Simulation summary

Cu2HgS2Se2Sn in No. 5, point defect P_S, 1 out of 8
functional: PBEsol+D3
remark: doubtful: it includes the strain energy of another functional's geometry
substitution energy: 1.12 eV

Al2Y3Zn in No. 123, point defect Si_Al, 1 out of 8
functional: DFT (PBEsol)
substitution energy: -0.30 eV

CoFeP4 in No. 10, point defect C_P (next to 2 Co, 1 Fe and 1 P), 1 out of 16
functional: SevenNet-l3i5 (machine-learned potential)
substitution energy: 3.26 eV

MoVS3Se in Pmm2, P substituting for S (site 2 of 3), 1 in 12
functional: optB86b-vdW
remark: doubtful: it includes the strain energy of another functional's geometry
substitution energy: 1.91 eV

HfS2SnTe2 in No. 8, point defect As_Te (site 3 of 3), 1 out of 12
functional: r2SCAN meta-GGA
substitution energy: 1.14 eV

Zr2GaC in R3m, In substituting for Ga, 1 in 7
functional: AM05
remark: doubtful: it includes the strain energy of another functional's geometry
substitution energy: 0.18 eV

Al3Cu2Hf3Rh in No. 157, point defect Ru_Rh, 1 out of 6
functional: r2SCAN+rVV10
substitution energy: 1.00 eV

In5GaN6 in P2, Al substituting for In (site 2 of 3), 1 in 10
functional: vdW-DF
remark: doubtful: it includes the strain energy of another functional's geometry
substitution energy: -2.73 eV

Sc2InS4 in I41/amd, O substituting for S, 1 in 16
functional: DFT (PBEsol)
substitution energy: -2.35 eV

AgInSeTe in No. 160, point defect I_Te, 1 out of 7
functional: HSE06 hybrid DFT
substitution energy: -0.49 eV

Al2As6GaIn3 in No. 6, point defect Ge_Al (site 2 of 2), 1 out of 4
functional: r2SCAN+D3(BJ)-ATM
remark: doubtful
substitution energy: 1.87 eV

B2S4Sr in No. 9, point defect Cl_S (site 2 of 4), 1 out of 24
functional: r2SCAN meta-GGA
substitution energy: 1.42 eV